HISS + transition-state theory with r2SCAN prefactors gives H_i in a-In-Ga-Zn-O (In:Ga:Zn = 2:1:3) (sample-averaged value) (remark: a learned potential made the glass; the activation energy is too high, to judge by measurements) a trap-limited defect diffusivity at 100 °C as log10(D in cm²/s), EF at the CBM, trapping in charge state -1 of -20.2, a trap-limited defect diffusivity at 200 °C as log10(D in cm²/s), EF at the CBM, trapping in charge state -1 of -16.2, a trap-limited defect diffusivity at 300 °C as log10(D in cm²/s), EF at the CBM, trapping in charge state -1 of -13.5 and a trap-limited defect diffusivity at 400 °C as log10(D in cm²/s), EF at the CBM, trapping in charge state -1 of -11.7.
HSE06-D3(BJ)//r2SCAN+rVV10 gives the reaction C (second layer) + Si (top layer) → C (top layer) + Si (second layer) (direct exchange between the top two layers; the two bonded atoms swap places directly, with no adatom or vacancy to help) on clean Si(001)-2×1, strained by −3.0% in its plane (2.22 nm² cell) (remark: not checked against measurements; a bare dimer is flat rather than buckled in some state) a reaction energy (negative = exothermic) of -0.09 eV and a reaction energy to the product, at the best site found of -0.31 eV.
HSE06 predicts that Cr_Mo in rhombohedral moly disulfide (remark: less sure for a partly filled d or f shell; a charge may not be stable; this method missed its lab check) has a (-/2-) charge transition level above the VBM of 1.29 eV and a (-/2-) charge transition level below the CBM of 0.05 eV.
HSE06 predicts that In_Hf in monoclinic hafnium(IV) oxide (P2_1/c) (M_tot = 2 μ_B at q = +1, M_tot = 1 μ_B at q = 0) (remark: the same atoms are lower as another defect; the host also self-traps holes; from an extrapolated curve; such barriers missed their lab check, and real ones can be far lower) has a classical activation energy for hole capture at charge 0, from the CC diagram of 0.11 eV and a Marcus activation energy for hole capture by the defect in charge state 0 of 0.12 eV.